{"compound": "Cd4Sr4SiGe3", "space_group": "I4mm, No. 107", "method": "SevenNet-0 (machine-learned potential)", "incompressibility [GPa]": 44}
{"compound": "AlAsSe3", "space_group": "C2/m", "method": "MACE-MPA-0+D3(BJ) (machine-learned potential)", "incompressibility [GPa]": 24}
{"compound": "Lu2NbBiO8", "space_group": "C2", "method": "DFT (PBEsol)", "incompressibility [GPa]": 146}
{"compound": "Ni3Co2Ti3", "space_group": "P-62m, No. 189", "method": "DFT (PBEsol)", "incompressibility [GPa]": 189}
{"compound": "TiFe4Pd", "space_group": "F-43m", "method": "MACE-MPA-0 (machine-learned potential)", "incompressibility [GPa]": 161}
{"compound": "TiZnCu2S4", "space_group": "I-42m, No. 121", "method": "DFT (PBEsol)", "incompressibility [GPa]": 89}
{"compound": "Sr3Sc2O6", "space_group": "I4/mmm", "method": "PET-MAD-S 1.6+D3(BJ) (machine-learned potential)", "incompressibility [GPa]": 110}
{"compound": "BaPd3Ga2", "space_group": "P6/mmm", "method": "HSE06 hybrid DFT", "incompressibility [GPa]": 94}
{"compound": "HfGa2Al", "space_group": "I4/mmm", "method": "DFT (PBEsol)", "incompressibility [GPa]": 111}
{"compound": "GaMg2PN4", "space_group": "Pmn21, No. 31", "method": "DFT (PBEsol)", "incompressibility [GPa]": 164}
{"compound": "Ca4I5Cl3", "space_group": "Cm, No. 8", "method": "PET-MAD-S 1.6+D3(BJ) (machine-learned potential)", "incompressibility [GPa]": 14}
{"compound": "theta-aluminum(III) oxide", "method": "r2SCAN meta-GGA", "incompressibility [GPa]": 207, "measured": "Al2O3 (sapphire, R-3c): bulk modulus = 252 GPa (298 K)"}
{"compound": "Zn2HfTiO6", "space_group": "R3", "method": "PBE0+SOC", "incompressibility [GPa]": 205}
{"compound": "Al3In2As3P2", "space_group": "Imm2, No. 44", "method": "SevenNet-0 (machine-learned potential)", "incompressibility [GPa]": 65}
{"compound": "Tl2RbGd3S6", "space_group": "C2/m, No. 12", "method": "HSE06 hybrid DFT", "incompressibility [GPa]": 45}
{"compound": "ZrAg3NaSe4", "space_group": "P-43m, No. 215", "method": "DFT (PBEsol)", "incompressibility [GPa]": 36}
{"compound": "Al3Ga2P3As2", "space_group": "R3m, No. 160", "method": "MACE-MPA-0 (machine-learned potential)", "incompressibility [GPa]": 85}
{"compound": "InBaSb", "space_group": "P3m1, No. 156", "method": "PET-MAD-S 1.6 (machine-learned potential)", "incompressibility [GPa]": 34}
{"compound": "CaBaN4", "space_group": "C2, No. 5", "method": "DFT (PBEsol)", "incompressibility [GPa]": 61}
{"compound": "Al2ScN3", "space_group": "I-4m2, No. 119", "method": "BEEF-vdW", "incompressibility [GPa]": 171}
{"compound": "CoLaBN", "space_group": "P4/nmm, No. 129", "method": "MACE-MPA-0 (machine-learned potential)", "incompressibility [GPa]": 144}
{"compound": "Mg2Ca2SiGe5", "space_group": "Pm, No. 6", "method": "PET-OMAD-S (machine-learned potential)", "incompressibility [GPa]": 47}
{"compound": "CoPd2Cs2S4", "space_group": "Fmmm, No. 69", "method": "MACE-MPA-0 (machine-learned potential)", "incompressibility [GPa]": 14}
{"compound": "Pt3Ta", "space_group": "P4/mmm, No. 123", "method": "HSE06 hybrid DFT", "incompressibility [GPa]": 255}